Simulation summary

At the r2SCAN+rVV10 level, a surface Ga atom (bonded to 5 O, and to C of the adsorbate; 1.6 Å below the adsorbate-free surface's top heavy atom) beside the adsorbed product of the step O-GaMe2* → O-Ga(CH2)* + CH4 (earlier: GaMe3 binds at O-H and loses Me as CH4) on OH-covered β-Ga2O3(010) (terminal hydroxyl density 5.8 nm⁻², bridging hydroxyl density 5.8 nm⁻²) (coverage 0.73 per nm²) (remark: the product may have lower forms) shows a shortest bond length Ga-O of 1.94 Å, a longest bond length Ga-O of 2.14 Å and a bond length Ga-C (to the adsorbate) of 2.04 Å.